{"formula": "GeBiSb3Se7", "sg": "P3m1", "case": "neutral Se vacancy (V(Se)) (site 5 of 7), 36-atom host supercell, chemical potentials taken from the elemental phases", "xc": "optB88-vdW", "remark": "doubtful: it includes the strain energy of another functional's geometry", "defect formation energy [eV]": 1.77}
{"formula": "ordered Mg0.4Cd0.2Zn0.4O", "sg": "R3m", "case": "neutral O vacancy (V(O)) (site 2 of 5), 30-atom host supercell, chemical potentials taken from the elemental phases", "xc": "SevenNet-0 (machine-learned potential)", "defect formation energy [eV]": 5.85}
{"formula": "InAl3Sb4", "sg": "Amm2", "case": "neutral In vacancy, 32-atom cell, from the pure elements", "xc": "WC", "remark": "doubtful: it includes the strain energy of another functional's geometry", "defect formation energy [eV]": 2.13}
{"formula": "ordered TiTa0.5Nb0.5Al6", "sg": "Pmmm", "case": "neutral Al vacancy (V(Al)) (site 1 of 6), 32-atom host supercell, chemical potentials taken from the elemental phases", "xc": "DFT-LDA", "remark": "doubtful: it includes the strain energy of another functional's geometry", "defect formation energy [eV]": 2.60}
{"formula": "NbAlPb2O6", "sg": "P4/mmm", "case": "neutral Al interstitial (Al(i)), 30-atom host supercell, chemical potentials taken from the elemental phases", "xc": "SevenNet-l3i5+D3(BJ) (machine-learned potential)", "defect formation energy [eV]": 1.54}
{"formula": "ordered PtNiGe0.5Si1.5", "sg": "Pm", "case": "neutral Si vacancy (V(Si)) (next to 4 Ni, 2 Pt and 2 Si), 32-atom host supercell, chemical potentials taken from the elemental phases", "xc": "PET-OMat-S (machine-learned potential)", "defect formation energy [eV]": 1.41}
{"formula": "Sc3GaAl4N8", "sg": "R-3m", "case": "neutral N vacancy (next to 3 Al and 3 Sc), 32-atom cell, from the pure elements", "xc": "rev-vdW-DF2", "remark": "doubtful: it includes the strain energy of another functional's geometry", "defect formation energy [eV]": 4.36}
{"formula": "CaMn2Sb2", "sg": "P-3m1", "case": "neutral Sb vacancy, under -2.4% of biaxial strain in the (0001) plane (on the ordered crystal's own axes), 30-atom cell, from the pure elements", "xc": "MACE-MPA-0 (machine-learned potential)", "defect formation energy [eV]": 2.05}
{"formula": "ordered Zr0.5Ti0.5H", "sg": "Pmmm", "case": "neutral Ti vacancy (V(Ti)), 32-atom host supercell, chemical potentials taken from the elemental phases", "xc": "DFT (PBE)", "remark": "doubtful: it includes the strain energy of another functional's geometry", "defect formation energy [eV]": 2.43}
{"formula": "ordered AlTe0.5Se0.5", "sg": "R3m", "case": "neutral Al vacancy (V(Al)) (next to 1 Al and 3 Te), 52-atom host supercell, chemical potentials taken from the elemental phases", "xc": "r2SCAN+D4", "remark": "doubtful: it includes the strain energy of another functional's geometry", "defect formation energy [eV]": 2.32}
{"formula": "Ni3Pt3Mn2", "sg": "P4mm", "case": "neutral Ni-on-Mn antisite defect (Ni(Mn)) (next to 8 Ni and 4 Pt), 32-atom host supercell, chemical potentials taken from the elemental phases", "xc": "DFT (PBEsol)", "defect formation energy [eV]": 0.87}
{"formula": "tetragonal diplatinum silicide", "case": "neutral Pt vacancy (V(Pt)), Pt-rich environment, 24 atoms per supercell", "xc": "PET-OMat-S (machine-learned potential)", "defect formation energy [eV]": 1.66}
{"formula": "BiSrTe2F", "case": "neutral Te-on-Bi antisite defect (Te(Bi)) in a sheet, 20-atom host supercell, chemical potentials taken from the elemental phases", "xc": "DFT-LDA", "remark": "doubtful: it includes the strain energy of another functional's geometry", "defect formation energy [eV]": 1.10}
{"formula": "L12 Ir3Ta", "case": "neutral Ta vacancy (V(Ta)), Ir-rich environment, 32 atoms per supercell", "xc": "PET-OMat-S (machine-learned potential)", "defect formation energy [eV]": 2.11}
{"formula": "ordered Hf0.75Zr0.25N", "sg": "Cm", "case": "neutral Hf vacancy (V(Hf)) (site 1 of 2), 40-atom host supercell, chemical potentials taken from the elemental phases", "xc": "r2SCAN meta-GGA", "remark": "doubtful: it includes the strain energy of another functional's geometry", "defect formation energy [eV]": 3.72}
{"formula": "ordered Cd0.2Mg0.8S", "sg": "Cm", "case": "neutral Mg vacancy (V(Mg)) (site 2 of 4), 30-atom host supercell, chemical potentials taken from the elemental phases", "xc": "AM05", "defect formation energy [eV]": 6.08}